compound  space group  system  method  remark  result
substitution of C₃H₄N₂ for H₂O in aqueous [Mn(H₂O)₆]²⁺ to form [Mn(C₃H₄N₂)(H₂O)₅]²⁺  -  ligand, in any protonation state: imidazole  ωB97M-V/SMD//B3LYP-D4 with 12 explicit outer waters  this method missed its lab check; the method's mean absolute error on like measurements is 1.8 log units  log₁₀ K_bind (25 °C) 2.0; Δ_rG° at 25 °C -11.3 kJ/mol
amorphous SiO₂ with free OH at a surface density of 1.4 groups/nm²  -  one impact of a neutral 50 eV Ar atom, incident at 30° from the normal, on a line that passes 1.84 Å from O 1.0 Å below the top and 1.53 Å from O 2.8 Å below the top, slab at 0 K, depths below the host's highest atom, negative above it  r2SCAN molecular dynamics  the slab is thin for this impact; one trajectory, not a mean; a learned potential made the glass  depth of the incident particle at 0.8 fs -1.32 angstrom; depth of the incident particle at 5 fs -0.76 angstrom; depth of the incident particle at 9.2 fs -0.20 angstrom; depth of the incident particle at 13.4 fs 0.37 angstrom; depth of the incident particle at 17.7 fs 0.93 angstrom; depth of the incident particle at 22.1 fs 1.49 angstrom
gas-phase ion-pair formation e⁻ + RuCp(SiH3)(CO) → RuCp(SiH3)⁻ + CO⁺ + e⁻  -  -  ωB97M-V//ωB97X-D3(BJ)  not checked against measurements; a ground state's spin is unsure  thermochemical threshold at 0 K 15.74 eV
aqueous cleavage of the Si-Si bond of SiH(OH)-SiH2 in the ring SiH(OH)(SiH2)4 (a cluster model of amorphous silicon) by F⁻  -  3 further explicit waters, etchant at 1 mol/L, associative path  PBE0-D3(BJ)/SMD//B3LYP-D4  this method missed its lab check  ΔG of the product complex vs. separated reactants (25 °C) -46.4 kJ/mol
monoclinic Ga₂O₃  -  (V_Ga + F_O) complex, charge +1, spin 3/2, on the Ga site with 4 O at a mean 1.84 Å and the O site with 3 Ga at a mean 1.91 Å, about Cs symmetry, nucleus: O with 3 Ga at 2.01 to 2.06 Å, 3.03 Å from the atom with the most spin  r2SCAN on HSE06 geometries  the ground state is unsure  ¹⁷O quadrupole coupling constant -12.9 MHz; N↑ − N↓ in the atom's Voronoi cell 0.811 electrons
ZnInGaO₄  R3m, rhombohedral  Sn_Zn, ordered model, charge +2, no free-carrier scattering, 1e20 defects/cm³  PBEsol (partly with r2SCAN force constants) + T-matrix and Boltzmann transport  the same calculation in r2SCAN missed its lab check on dopants that give free carriers; the real, disordered material conducts heat much less well  ⟨τ_ph-def⁻¹⟩ at 0.5 THz (mass difference only) 0.0038 ns⁻¹; ⟨τ_ph-def⁻¹⟩ at 1 THz (mass difference only) 0.073 ns⁻¹; ⟨τ_ph-def⁻¹⟩ at 1.5 THz (mass difference only) 0.50 ns⁻¹; ⟨τ_ph-def⁻¹⟩ at 2 THz (mass difference only) 3.6 ns⁻¹; ⟨τ_ph-def⁻¹⟩ at 3 THz (mass difference only) 36 ns⁻¹; ⟨τ_ph-def⁻¹⟩ at 4 THz (mass difference only) 29 ns⁻¹
the aqueous cleavage of the Ge-Si bond of Ge(OH)2F-SiH3 (a cluster model of SiGe) by HF2⁻  -  3 further explicit waters, etchant at 1 mol/L, an alternative to the lowest path found, associative path  ωB97M-V/C-PCM//B3LYP-D4  this method missed its lab check; ωB97M-V's barriers for Ge and SiGe are far above those from measured etch rates  activation free energy at 25 °C (largest rise from the reactants or any earlier minimum) 152.9 kJ/mol
AlH₃ adsorbed on the Cu(111) surface  -  -  optB88-vdW//rev-vdW-DF2  the same calculation in rev-vdW-DF2 missed its lab check on binding energies; some starts fell apart, so it may be short-lived  adsorption free energy in the harmonic approximation at 200 °C and 10 Pa -0.49 eV; adsorption free energy in the harmonic approximation at 300 °C and 10 Pa -0.25 eV; adsorption free energy in the harmonic approximation at 400 °C and 10 Pa -0.02 eV